DD-PBE0 on HSE06 geometries run on monoclinic HfO2, point defect Fe_Hf, charge -2, spin 2, about C1 symmetry, nucleus: O with 2 Hf at 1.99 to 2.01 Å and 1 Fe at 2.15 Å, 2.15 Å from the atom with the most spin finished: isotropic ¹⁷O hyperfine coupling a = -9.10 MHz, axial ¹⁷O hyperfine coupling b (A∥ = a + 2b) = -2.04 MHz, quadrupole coupling eQVzz/h of ¹⁷O = -0.45 MHz, net spin on the atom (in its Voronoi cell) = 0.052 electrons